compound & symmetry & system & functional & result \\
\hline
Cr5Mn & Cmmm & - & SevenNet-l3i5 (machine-learned potential) & highest zone-center phonon frequency of the computed cell 356.7 cm⁻¹ \\
LiSc2TaO6 & R3 & +2.25% (0001) biaxial strain, out-of-plane dimension fixed & r2SCAN meta-GGA & strain energy 12.52 meV/atom; average in-plane stress (tensile positive) 7.402 GPa \\
Ta6WPt & I4/mmm & - & optB88-vdW & density of states within about 0.2 eV of the Fermi energy 0.584 states/eV per atom \\
L21 MnCo2Al & - & (111) in-plane biaxial strain of +2.4% & PBEsol+SOC & density of states within about 0.2 eV of the Fermi energy 0.607 states/eV per atom; maximum spin magnetic moment on a single atom 2.707 μ_B; largest magnitude of the atomic orbital moment μ_L 0.016 μ_B \\